DFT results

| compound | space group | system | functional | remark | result | measured |
|---|---|---|---|---|---|---|
| In2PAs | P3m1 | (11-20) surface, 8.6 Å film | HSE03 | - | calculated electronic band gap 1.69 eV | - |
| hcp Pb | P63/mmc | (0001) surface, 17.5 Å film | DFT (PBE) | doubtful: it includes the strain energy of another functional's geometry | surface energy σ 0.29 J/m² | Pb (Fm-3m): mean surface energy 0.56 J/m² (generally measured just below the melting point) |
| SrMg2Sb2 | P-3m1, No. 164 | cadmium replacing magnesium (CdMg), 1 in 12 | r2SCAN meta-GGA | - | energy of substitution 0.68 eV | - |
| BiSbSeTe2 | R3m, No. 160 | phosphorus replacing selenium (PSe), 1 in 7 | r2SCAN+D4 | doubtful: it includes the strain energy of another functional's geometry | energy of substitution 1.57 eV | - |
| Ir | - | (001) slab, 7.7 Å film | optB86b-vdW | - | density of electronic states g(E) within roughly 0.2 eV on either side of the Fermi level 1.469 states/eV per atom | - |
| anti-NiAs-type RhB | - | - | PET-OMat-S (machine-learned potential) | - | atomic volume 10.2 Å^3/atom | - |
| Y4AsPS3 | P-6m2 | - | PET-OMat-S (machine-learned potential) | - | max. Γ phonon freq. (computed cell) 358.7 cm⁻¹; mixing enthalpy with respect to P-6m2 Y4P2S3 and P-6m2 Y4As2S3 8.711 meV per atom | - |
| W4TeS3Se4 | Pm, No. 6 | - | r2SCAN+rVV10 | - | heat of formation -0.67 eV/atom | - |